r²SCAN gives BaNi3P7 (R3m) a volume per atom of 19 Å³ per atom.